DFT results

HgSnCO (R3m), +5.4% shear strain between [1-100] and [0001] by WC → softest optical mode frequency at q = 0 (negative if unstable) 32.97 cm^-1
Sr3CdF8 (Pm-3m) by PBE → softest optical mode frequency at q = 0 (negative if unstable) -65.69 cm^-1, one-third of the trace of the high-frequency dielectric tensor 2.352, polarization-averaged long-wavelength refractive index 1.534, optical anisotropy Δn (n_e − n_o) 0.000
marcasite-type OsP2 by r2SCAN → softest optical mode frequency at q = 0 (negative if unstable) 157.9 cm^-1
trigonal NbSiC2 (P3m1) by PET-OMat-S (machine-learned potential) → softest optical mode frequency at q = 0 (negative if unstable) 40.79 cm^-1
tetragonal W2CrO9 (P4/mmm) by PET-OMat-S (machine-learned potential) → softest optical mode frequency at q = 0 (negative if unstable) -235.2 cm^-1
GeSiO4 (Cmmm) by PBEsol → softest optical mode frequency at q = 0 (negative if unstable) 181.5 cm^-1, one-third of the trace of the high-frequency dielectric tensor 3.885
2H-CuInO2 (P63/mmc) by PET-OMat-S (machine-learned potential) → softest optical mode frequency at q = 0 (negative if unstable) 45.79 cm^-1
Sr2PbSnF8 (P4mm) by PET-MAD-S 1.6+D3(BJ) (machine-learned potential) → softest optical mode frequency at q = 0 (negative if unstable) -33.97 cm^-1
rhombohedral MgIrP2 (R3m) by SevenNet-l3i5 (machine-learned potential) → softest optical mode frequency at q = 0 (negative if unstable) 92.76 cm^-1
cubic Pb3SiGe4 (P-43m) by PBE → softest optical mode frequency at q = 0 (negative if unstable) 28.52 cm^-1
trigonal ScAlN2 (P3m1), keeping the GaAlN2 lattice by PBE → softest optical mode frequency at q = 0 (negative if unstable) 61.27 cm^-1, one-third of the trace of the high-frequency dielectric tensor 5.738, polarization-averaged long-wavelength refractive index 2.396, optical anisotropy Δn (n_e − n_o) -0.040
alpha-quartz SiO2 (P3221), -3% biaxial strain in the (0001) plane by non-SCC DFTB (tight binding) → softest optical mode frequency at q = 0 (negative if unstable) 123.7 cm^-1
rhombohedral LaLuFe2O6 (R32) by MACE-MPA-0 (machine-learned potential) → softest optical mode frequency at q = 0 (negative if unstable) -118.2 cm^-1
δ-WC by PBEsol → softest optical mode frequency at q = 0 (negative if unstable) 591.4 cm^-1
tetragonal SnCdS2 (P4/mmm) by PET-OMAD-S (machine-learned potential) → softest optical mode frequency at q = 0 (negative if unstable) 52.52 cm^-1
tetragonal In2PAs (P-4m2), (110) plane strained biaxially by -0.8% by LDA → softest optical mode frequency at q = 0 (negative if unstable) 55.60 cm^-1